Calculated properties

| Crystal | Symmetry | Case | Theory | Remark | Result |
|---|---|---|---|---|---|
| TaAu₃ | No. 225 | - | HSE06 | - | density of states N(E) averaged over approximately EF ± 0.2 eV 0.329 states/eV per atom; ⟨vF⟩ 7.057 10⁵ m/s |
| TiZrVTe6 | Cm | on the lattice of HfZrVTe6 | rVV10 | - | density of states N(E) averaged over approximately EF ± 0.2 eV 0.640 states/eV per atom; spin polarization around the Fermi energy 61.74 %; maximum spin magnetic moment on a single atom 1.632 μB |
| Ag₂S₃ | No. 166 | - | r2SCAN+D3(BJ) | - | density of states N(E) averaged over approximately EF ± 0.2 eV 0.442 states/eV per atom |
| La₄Ir₃Si | No. 25 | P = 3 GPa | PBEsol | - | density of states N(E) averaged over approximately EF ± 0.2 eV 0.586 states/eV per atom |
| IrPt₅Cu₄ | No. 123 | - | PBEsol | - | density of states N(E) averaged over approximately EF ± 0.2 eV 1.050 states/eV per atom; VRH shear modulus G 82.12 GPa; isotropic Young's modulus in the Voigt–Reuss–Hill (VRH) scheme 221.4 GPa; C11 382.8 GPa; C12 170.2 GPa; C13 207.2 GPa |
| PtPd₄Zn₅ | No. 123 | - | PBEsol | - | density of states N(E) averaged over approximately EF ± 0.2 eV 0.322 states/eV per atom |
| AlB₄N₃As₂ | No. 160 | - | SCAN+rVV10 | - | density of states N(E) averaged over approximately EF ± 0.2 eV 0.066 states/eV per atom |
| Co₄Ni | No. 71 | biaxial ε∥ = -1%, (100) plane | PBEsol | - | density of states N(E) averaged over approximately EF ± 0.2 eV 1.085 states/eV per atom; spin polarization around the Fermi energy -72.11 %; maximum spin magnetic moment on a single atom 1.611 μB; average in-plane stress (tensile positive) -4.896 GPa |
| Mg7Sn | Fm-3m | +3% biaxial strain in the (001) plane | HSE06 | - | density of states N(E) averaged over approximately EF ± 0.2 eV 0.329 states/eV per atom |
| Mg₄LaAl₃ | No. 123 | ε_biax = -3% in the (100) plane, all other strains zero | TM | - | density of states N(E) averaged over approximately EF ± 0.2 eV 0.350 states/eV per atom; average in-plane stress (tensile positive) -4.226 GPa |
| Fe₄Co₂PdNi | No. 99 | -1% uniaxial deformation along [110] | PBEsol | - | density of states N(E) averaged over approximately EF ± 0.2 eV 0.935 states/eV per atom; spin polarization around the Fermi energy -67.05 %; maximum spin magnetic moment on a single atom 2.816 μB |
| Co₅Pd | No. 164 | - | PBEsol | doubtful: the average over energy may be far from the value at the Fermi level itself, and can even change the other way | density of states N(E) averaged over approximately EF ± 0.2 eV 1.092 states/eV per atom; spin polarization around the Fermi energy -70.56 % |
| Co2PtNi3 | P3m1 | -3.6% biaxial strain in the (0001) plane | WC | - | density of states N(E) averaged over approximately EF ± 0.2 eV 1.135 states/eV per atom; spin polarization around the Fermi energy -69.04 %; maximum spin magnetic moment on a single atom 1.742 μB; E(ε) − E(0) 53.03 meV atom⁻¹; average in-plane stress (tensile positive) -21.95 GPa |
| Ta₃W₃Mo₂ | No. 71 | -1.2% uniaxial deformation along [001] | HSE06 | - | density of states N(E) averaged over approximately EF ± 0.2 eV 0.417 states/eV per atom; E(ε) − E(0) 1.901 meV atom⁻¹; uniaxial stress σ (positive in tension) -3.217 GPa |
| InBi | P4/nmm | -1% uniaxial strain along [110] | r2SCAN | doubtful: the k-mesh, or the interpolation on it, may be too coarse | density of states N(E) averaged over approximately EF ± 0.2 eV 0.230 states/eV per atom; ⟨vF⟩ 6.096 10⁵ m/s |
| CoNiCl₆ | No. 162 | +3% uniaxial deformation along [0001] | rev-vdW-DF2+SOC | doubtful: the average over energy may be far from the value at the Fermi level itself, and can even change the other way | density of states N(E) averaged over approximately EF ± 0.2 eV 0.503 states/eV per atom |